DFT results

## MgZnPbMnO6 [No. 146]
PBEsol+U results
net spin moment: 0.3 Bohr magnetons per atom

## MnFeS2 [No. 115], nanosheet, 2 monolayers
rVV10 results
remark: doubtful
average nearest-neighbor distance ⟨dNN⟩: 2.278 Å
out-of-plane distance between the outermost atoms: 7.751 Å
mean layer spacing: 5.154 Å

## Sb4ScBi3Se6Te6 [Pm]
r²SCAN+D3(BJ) results
average volume per atom: 30 Å3/atom

## Pd9Ni2Te [P4/mmm], Pt substituting for Pd (site 2 of 4), 1 in 18
LDA results
electronic density of states near the Fermi level (within about 0.4 eV): 1.445 states/eV per atom
near-EF spin polarization: -23.47 %
total spin moment per cell: 4.271 Bohr magnetons
largest local magnetic moment (spin contribution): 0.611 Bohr magnetons

## La4GeAsS2 [No. 10], neutral sulfur vacancy (site 2 of 2), 32 atoms/cell
LDA results
electronic density of states near the Fermi level (within about 0.4 eV): 0.384 states/eV per atom

## Mn2RuC6N6 [No. 162]
M06-SX results
theoretical largest energy gap near the Fermi level: 5.318 eV
theoretical energy gap between occupied and unoccupied states: 5.318 eV
largest local magnetic moment (spin contribution): 4.621 Bohr magnetons

## Hf3NbCN2 [No. 107], (100) face, thickness t = 11.2 Å
r2SCAN results
work function φ: 3.0 eV

## C14 CeOs2 [No. 194], (10-10) face, thickness t = 9.2 Å
r2SCAN results
surface energy γ: 2.2 J m-2

## V2RhPd2 [No. 139], (110) face, thickness t = 3.8 Å
r2SCAN results
electronic density of states near the Fermi level (within about 0.2 eV): 1.092 states/eV per atom

## Sr2CaZn3Sn4 [No. 21], lanthanum replacing strontium, 1 out of 6
PBEsol results
electronic density of states near the Fermi level (within about 0.4 eV): 0.291 states/eV per atom

## IrPdZnSn [I-4m2], neutral Sn vacancy, 32-atom cell
HSE06 results
electronic density of states near the Fermi level (within about 0.4 eV): 0.234 states/eV per atom

## Li7TaO6 [No. 146]
SCAN+rVV10 results
theoretical largest energy gap near the Fermi level: 4.990 eV
theoretical energy gap between occupied and unoccupied states: 4.990 eV

## PdNi2Zn3, (110) film, about 8 Å thick
HSE06 results
theoretical E_gap: 0.0 eV

## MgLa4Zn [P4/mmm]
LDA results
electronic density of states near the Fermi level (within about 0.4 eV): 1.162 states/eV per atom

## TiS2 [I41/amd], Ag substituting for Ti, 1 in 8
GFN1-xTB (tight binding) results
theoretical energy gap between occupied and unoccupied states: 0.000 eV

## Li2MgCoF6 [R3], Na substituting for Li (6-fold site), 1 in 8
r2SCAN results
substitutional energy: 0.6 eV

## CsCrTe2 [No. 166], (11-20) face, thickness t = 4.1 Å
SevenNet-0 (machine-learned potential) results
surface energy γ: 0.2 J m-2

## TiO [P-62m], Ga substituting for Ti (6-fold site), 1 in 18
r²SCAN+D3(BJ) results
electronic density of states near the Fermi level (within about 0.4 eV): 0.151 states/eV per atom

## ilmenite nickel titanate, hafnium replacing nickel, 1 out of 8
PBEsol results
remark: not the ground state
total spin moment per cell: 12 Bohr magnetons
largest local magnetic moment (spin contribution): 1.402 Bohr magnetons

## AgAu2Ge [No. 63]
r2SCAN results
remark: doubtful: it includes the strain energy of another functional's geometry
energy relative to the composition-weighted average of Ag3Ge and Au3Ge in their P63/mmc forms: -41.17 meV atom⁻¹

## CeS2 (cerium disulfide) [No. 129], (100) face, thickness t = 12.0 Å
HSE06 results
theoretical E_gap: 0.8 eV

## BaTlSb [No. 186], (10-10) face, thickness t = 8.4 Å
HSE06 results
remark: doubtful: it includes the strain energy of another functional's geometry
surface energy γ: 0.6 J m-2

## BiSbSSe2 [No. 6]
rVV10 results
E_form: -0.3 eV/atom

## YGaF6 [No. 225], (001) face, thickness t = 16.2 Å
SevenNet-l3i5 (machine-learned potential) results
surface energy γ: 0.6 J m-2